Cl substituting for S (site 2 of 2) in Cd4S3Se in C2/m (1 in 12) was studied in DFT-PBEsol, where its density of states within about 0.4 eV of the Fermi level equals 0.071 states/eV per atom.
A neutral Fe-on-Si antisite in TiFeSi in Pnma (24-atom cell) was studied in BEEF-vdW, where its density of states within about 0.4 eV of the Fermi level equals 0.780 states/eV per atom.
Within DFT-HSE06, Ta3AgAu in I4mm is found to have a density of states within about 0.4 eV of the Fermi level of 0.466 states/eV per atom and an energy of mixing from Ta3Ag2 and Ta3Au2 in the I4/mmm structure of -3.800 meV/atom.
A Cu_Ag⁰ center in NiAgCu5 in I4mm (35-atom host supercell) was studied in DFT-PBEsol, where its density of states within about 0.4 eV of the Fermi level equals 0.564 states/eV per atom.
Within DFT-r2SCAN, a V_Ir⁰ center in SrIrRh2Ga4 in R-3m (32-atom host supercell) is found to have a density of states within about 0.4 eV of the Fermi level of 0.367 states/eV per atom.
A neutral W vacancy (site 2 of 3) in W3Si5C8 in Cm (32-atom cell) was studied in optPBE-vdW (remark: doubtful: the average over energy may be far from the value at the Fermi level itself, and can even change the other way), where its density of states within about 0.4 eV of the Fermi level equals 0.192 states/eV per atom.
Within rev-vdW-DF2, a vanadium atom occupying a platinum lattice site in Pt2B in P6_3/mmc (1 of 16 replaced) is found to have a density of states within about 0.4 eV of the Fermi level of 0.549 states/eV per atom, a spin polarisation near the Fermi level of 10.63 %, a net spin moment of the cell of 2.251 μB and a largest spin moment on one atom of 1.716 μB.
ordered Hf0.5Zr0.5NiGe2 in P4mm was studied in HSE12, where its density of states within about 0.4 eV of the Fermi level equals 0.370 states/eV per atom.
Within SG4, As substituting for Ge in Pd6Cu2Ge in C2/m (1 in 4) is found to have a density of states within about 0.4 eV of the Fermi level of 0.610 states/eV per atom.
An Al_Zn center in SrAu2ZnSn in I-4m2 (1 of 5 replaced) was studied in DFT-HSE06, where its density of states within about 0.4 eV of the Fermi level equals 0.384 states/eV per atom.
BaAgBi in P-6m2 was studied in r2SCAN+SOC (remark: doubtful), where its density of states within about 0.4 eV of the Fermi level equals 0.199 states/eV per atom.
Zr2MoGe2 in P4/mbm was studied in TM, where its density of states within about 0.4 eV of the Fermi level equals 0.374 states/eV per atom.
Within DFT-HSE06, Sr2Ga3Al in P-6m2 is found to have a density of states within about 0.4 eV of the Fermi level of 0.318 states/eV per atom.
A C_i⁰ center in Ta2W3C5 in P-6m2 (40-atom host supercell) was studied in vdW-DF3-opt2, where its density of states within about 0.4 eV of the Fermi level equals 0.324 states/eV per atom.
A Ga_Sn center (site 2 of 4) in Sn4Si3Ge5 in Cm (6.25% Ga-doped) was studied in AM05, where its density of states within about 0.4 eV of the Fermi level equals 0.110 states/eV per atom.
MgZr2ScRu2 in I4mm was studied in DFT-PBEsol, where its density of states within about 0.4 eV of the Fermi level equals 0.667 states/eV per atom and its energy of mixing from MgSc3Ru2 and MgZr3Ru2 in the P4/mmm structure equals -2.692 meV/atom.
Within revTPSS, PtCuAl4 in C2/m (remark: doubtful) is found to have a density of states within about 0.4 eV of the Fermi level of 0.320 states/eV per atom.
Within mBEEF, Hf substituting for Nb in ZrNbV2Ge2 in P4mm (1 in 4) is found to have a density of states within about 0.4 eV of the Fermi level of 0.471 states/eV per atom.
Within DFT-HSE06, Pt4Ag2Se7S in C2 (close pair) is found to have a density of states within about 0.4 eV of the Fermi level of 0.421 states/eV per atom.
Y substituting for Ta (14-fold site) in Ta2Se in P4/nmm (1 in 16) was studied in rVV10, where its density of states within about 0.4 eV of the Fermi level equals 0.595 states/eV per atom.
A V_Cr⁰ center in spinel mercury chromium selenide (28-atom host supercell) was studied in DFT-r2SCAN, where its density of states within about 0.4 eV of the Fermi level equals 0.303 states/eV per atom, its spin polarisation near the Fermi level equals 57.35 %, its net spin moment of the cell equals 18.11 μB and its largest spin moment on one atom equals 3.075 μB.
Ti3Se4STe in Cm was studied in BEEF-vdW, where its density of states within about 0.4 eV of the Fermi level equals 0.426 states/eV per atom and its energy of mixing from Ti3S5Te and Ti3Se5Te in the P31m structure equals -3.187 meV/atom.
Te substituting for Se (site 2 of 2) in Y8CuSe7 in I4/mmm (1 in 14) was studied in HISS, where its density of states within about 0.4 eV of the Fermi level equals 0.366 states/eV per atom.
Br substituting for S (site 2 of 5) in Nb2W2S5Te3 in Cm (1 in 10) was studied in r2SCAN+D3(BJ)-ATM+SOC (remark: doubtful: the cells may differ in a second way, such as a distortion that only some of them made, so their differences needn't come from the stated change), where its density of states within about 0.4 eV of the Fermi level equals 0.342 states/eV per atom.
Within DFT-r2SCAN, a Bi_Zr center (site 1 of 2) in Zr4SnS8 in R-3m (1 of 8 replaced) is found to have a density of states within about 0.4 eV of the Fermi level of 0.366 states/eV per atom.
A Cu_Ir center (site 1 of 4) in Sc2HfIr9 in P4/mmm (1 of 18 replaced) was studied in r2SCAN+rVV10, where its density of states within about 0.4 eV of the Fermi level equals 0.813 states/eV per atom.
Within SOGGA, a V_Pt⁰ center in La8RuIrPt2 in P2/m (24-atom host supercell) is found to have a density of states within about 0.4 eV of the Fermi level of 1.149 states/eV per atom.
Ge5Si2C in Cm was studied in GFN1-xTB (tight binding), where its density of states within about 0.4 eV of the Fermi level equals 0.102 states/eV per atom.
Within DFT-HSE06, a Mo_Al center (site 3 of 3) in WAl5 in P6_322 (1 of 30 replaced) is found to have a density of states within about 0.4 eV of the Fermi level of 0.215 states/eV per atom.
Ag3Cu4 in R-3m was studied in vdW-DF2, where its density of states within about 0.4 eV of the Fermi level equals 0.277 states/eV per atom.
An In_Ge center (8-fold site) in PdNi5PtGe4 in P3m1 (1 of 12 replaced) was studied in SG4, where its density of states within about 0.4 eV of the Fermi level equals 0.551 states/eV per atom.
Within GAM, a Hf_i⁰ center in Hf6C5 in R-3m (33-atom host supercell) is found to have a density of states within about 0.4 eV of the Fermi level of 0.425 states/eV per atom.